First-principles data

Q: What does rev-vdW-DF2 give for the reaction Ir(MeCp)(cod)* → Ir(cyclo[CCH2CH2CHCHCH2CH2CH])(MeCp)* + H* on Ir(111) precovered with 5.0 O per nm² (1.61 nm² cell, cod: 1,5-cyclooctadiene) (remark: this method missed its lab check on clean surfaces' barriers; any barrier to entering the layer is left out)?
A: The transition-state energy relative to the gas-phase reactant is -0.57 eV.

Q: What does RPBE//rev-vdW-DF2 give for the reaction Ru(dmbd)(CO)3* → Ru(dmbd)(CO)2* + CO* on Ru(10-15) precovered with 1.2 dmbd per nm² (1.69 nm² cell, dmbd: 2,3-dimethylbutadiene) (remark: only an estimate, as no saddle converged; the top lies below the separated reactants or products)?
A: The transition-state energy relative to the gas-phase reactant is -1.17 eV.

Task: estimate the RPBE//rev-vdW-DF2 result for the elementary step AlI3* → AlI2* + I* on Al3Ti(110) (Al termination) with CH3 pre-adsorbed at 8.6 per nm² (1.4 nm² of surface per periodic cell) (remark: the layer has a lower arrangement that the search missed; the layer is metastable; only an estimate, as no saddle converged).
Answer: transition-state energy relative to the gas-phase reactant 4.33 eV

Q: What does r2SCAN+rVV10//rev-vdW-DF2 give for *Nb(CH3)3Cl2 decomposition to *Nb(CH3)2Cl2 + *CH3 over the Si-terminated (10-12) facet of NbSi2 already covered by 7.8 Cl adatoms per nm² (1.53 nm² of surface per periodic cell) (remark: the same calculation in rev-vdW-DF2 missed its lab check on clean surfaces' barriers; the layer has a lower arrangement that the search missed; the surface itself rearranges; any barrier to entering the layer is left out; DFT didn't follow the whole path)?
A: The transition-state energy relative to the gas-phase reactant is 0.11 eV.

Q: What does RPBE//rev-vdW-DF2 give for the reaction N2H4* → 2 NH2* on Rh(111) precovered with 1.3 (Cp) per nm² (1.57 nm² cell) (remark: any barrier to entering the layer is left out)?
A: The transition-state energy relative to the gas-phase reactant is -0.03 eV.

Q: What does r2SCAN+rVV10//rev-vdW-DF2 give for the reaction MoH2(EtCp)2* → MoH2(EtCp)* + (EtCp)* on Mo(110) precovered with 1.7 (EtCp) per nm² (1.75 nm² of surface per periodic cell) (remark: the same calculation in rev-vdW-DF2 missed its lab check on clean surfaces' barriers; only an estimate, as no saddle converged)?
A: The transition-state energy relative to the gas-phase reactant is -3.68 eV and the transition-state destabilisation relative to the clean surface, both energies referenced to the gas (positive = less stable) is 1.16 eV.

Task: estimate the rev-vdW-DF2 result for the reaction Al(CH3)2(Cp)* → Al(CH3)(Cp)* + CH3* on Al-terminated Ni2Al3(10-11) (remark: this method missed its lab check).
Answer: transition-state energy relative to the gas-phase reactant -1.35 eV

Q: What does r2SCAN+rVV10//rev-vdW-DF2 give for the elementary step SiH3Cl* → SiH3* + Cl* on the F-precovered (10.1 per nm²) Si-terminated RhSi(011) surface of MnP type, axes b < a < c (1.58 nm² of surface per periodic cell) (remark: the same calculation in rev-vdW-DF2 missed its lab check on clean surfaces' barriers; the layer has a lower arrangement that the search missed; the barrier may be too high, as the path starts above the reactants' lowest state; the surface itself rearranges; counts from the reactant's rearranged layer; the top may be too high, as its layer is in a higher form than the reactant's; may include a further rebuilding of the surface; a lower path, on which other bonds change too, may exist; DFT didn't follow the whole path)?
A: The transition-state energy relative to the gas-phase reactant is 2.82 eV.

Task: estimate the rev-vdW-DF2 result for the reaction Ru(chd)(CO)3* → Ru(cyclo[CH2CHCHCHCHCH])(CO)3* + H* on Al-terminated RuAl(100) precovered with 1.2 chd per nm² (1.61 nm² cell, chd: 1,3-cyclohexadiene) (remark: this method missed its lab check on clean surfaces' barriers; any barrier to entering the layer is left out).
Answer: transition-state energy relative to the gas-phase reactant -0.15 eV

Q: What does optB88-vdW//rev-vdW-DF2 give for the reaction Ni(CH2CHCH2)(Cp)* → Ni(cyclo[CCHCHCHCH])(CH2CHCH2)* + H* on Ni-terminated δ-Ni2Si(100) (axes b < a < c) precovered with 1.9 CH2CHCH2 per nm² (1.05 nm² of surface per periodic cell) (remark: the same calculation in rev-vdW-DF2 missed its lab check on clean surfaces' barriers; the barrier may be too high, as the path starts above the reactants' lowest state)?
A: The transition-state energy relative to the gas-phase reactant is -0.71 eV.

Task: estimate the RPBE//rev-vdW-DF2 result for *Al(C2H5)3 → *Al(C2H5)2 + *C2H5 on RhAl(110) (Al/Rh-terminated, Rh precoverage 15.8 nm⁻²) (1.01 nm² of surface per periodic cell).
Answer: transition-state energy relative to the gas-phase reactant -1.13 eV and transition-state destabilisation relative to the clean surface, both energies referenced to the gas (positive = less stable) -1.33 eV

Q: What does rev-vdW-DF2 give for the dissociation of adsorbed SiHCl3 into adsorbed SiHCl2 and Cl on Br-covered, Si-terminated tetragonal WSi2(112) (6.4 Br nm⁻²) (1.24 nm² of surface per periodic cell) (remark: this method missed its lab check on clean surfaces' barriers; the layer has a lower arrangement that the search missed; the barrier may be too high, as the path starts above the reactants' lowest state; the surface itself rearranges; the layer rearranges into a higher form than its reference, and a lower one may exist)?
A: The transition-state energy relative to the gas-phase reactant is 1.67 eV and the transition-state destabilisation relative to the clean surface, both energies referenced to the gas (positive = less stable) is 1.54 eV.

Q: What does rev-vdW-DF2 give for the reaction Pt(CH3)3(Cp)* → Pt(CH3)2(Cp)* + CH3* on Si-terminated PtSi(011) (axes b < a < c) precovered with 2.5 H per nm² (1.58 nm² of surface per periodic cell) (remark: this method missed its lab check on clean surfaces' barriers; any barrier to entering the layer is left out; only an estimate, as no saddle converged)?
A: The transition-state energy relative to the gas-phase reactant is -0.29 eV.

Q: What does r2SCAN+rVV10//rev-vdW-DF2 give for *Al(CH3)2Cl decomposition to *Al(CH3)Cl + *CH3 over the Al-terminated (110) facet of Al3Ta already covered by 7.2 Br adatoms per nm² (1.4 nm² of surface per periodic cell) (remark: the same calculation in rev-vdW-DF2 missed its lab check on clean surfaces' barriers; the barrier may be far too high, as the path may not begin at the reactant's lowest pose; the surface itself rearranges; counts from the reactant's rearranged layer; the top may be too high, as its layer is in a higher form than the reactant's; may include a further rebuilding of the surface)?
A: The transition-state energy relative to the gas-phase reactant is 0.71 eV.

Q: What does RPBE//rev-vdW-DF2 give for the decomposition of chemisorbed or physisorbed Si2Cl6 to surface-bound SiCl2SiCl3 and Cl on Co/Si-terminated CoSi2(110) (remark: DFT didn't follow the whole path)?
A: The transition-state energy relative to the gas-phase reactant is 1.27 eV.

Q: What does RPBE//rev-vdW-DF2 give for loss of one Br atom from adsorbed CH3Br to the surface, forming CH3* and Br*, on Si-terminated Mo5Si3(110)?
A: The transition-state energy relative to the gas-phase reactant is 0.42 eV.

Task: estimate the rev-vdW-DF2 result for the reaction Al(C2H5)3* → Al(C2H5)2* + C2H5* on Al-terminated γ-TiAl(110) precovered with 2.9 CH3CH(CH3)O per nm² (1.37 nm² of surface per periodic cell) (remark: this method missed its lab check on clean surfaces' barriers; the saddle has no imaginary mode on a rigid slab; any barrier to entering the layer is left out).
Answer: transition-state energy relative to the gas-phase reactant -0.88 eV

Task: estimate the r2SCAN+rVV10//rev-vdW-DF2 result for the reaction SiH3CH3* → CH3* + SiH3* on Co/Si-terminated CoSi(100) precovered with 20.5 Co per nm² (1.17 nm² cell) (remark: the same calculation in rev-vdW-DF2 missed its lab check on clean surfaces' barriers; the energy of spin polarization is rev-vdW-DF2's; the path may rise further; only an estimate, as no saddle converged; the slab's lower magnetic state isn't used; further bonds break past the saddle).
Answer: transition-state energy relative to the gas-phase reactant -2.08 eV

Task: estimate the optB88-vdW//rev-vdW-DF2 result for the surface reaction Si2H6_ad → SiH3SiH2_ad + H_ad on Si-terminated TaSi2(10-12) in the presence of 7.9 coadsorbed Br per nm² (1.53 nm² of surface per periodic cell) (remark: the same calculation in rev-vdW-DF2 missed its lab check on clean surfaces' barriers; the layer has a lower arrangement that the search missed; the saddle has no imaginary mode on a rigid slab; the surface itself rearranges; the layer rearranges into a higher form than its reference, and a lower one may exist; may include a further rebuilding of the surface; DFT didn't follow the whole path).
Answer: transition-state energy relative to the gas-phase reactant 0.75 eV

Task: estimate the RPBE//rev-vdW-DF2 result for the reaction Ti(N(CH3)2)2Cl2* → Ti(CH3NCH2)(N(CH3)2)Cl2* + H* on Si-terminated C54-TiSi2(111) precovered with 3.7 N(CH3)2 per nm² (1.36 nm² of surface per periodic cell).
Answer: transition-state energy relative to the gas-phase reactant 2.09 eV

Task: estimate the r2SCAN+rVV10//rev-vdW-DF2 result for the reaction Cu(dmap)2* → Cu(CH3N(CH3)CH2C(CH3)O)(dmap)* + H* on Al-terminated θ-CuAl2(001) precovered with 5.5 C2H5 per nm² (1.83 nm² cell, dmap: 1-dimethylamino-2-propoxide) (remark: the same calculation in rev-vdW-DF2 missed its lab check on clean surfaces' barriers; the surface itself rearranges; the layer rearranges into a higher form than its reference, and a lower one may exist).
Answer: transition-state energy relative to the gas-phase reactant 0.69 eV

Q: What does RPBE//rev-vdW-DF2 give for dissociation of adsorbed Mo(CO)6 into adsorbed Mo(CO)5 and CO on the Si-terminated (112) surface of tetragonal MoSi2 carrying 19.4 Mo atoms per nm² (1.65 nm² of surface per periodic cell) (remark: only an estimate, as no saddle converged)?
A: The transition-state energy relative to the gas-phase reactant is -2.31 eV.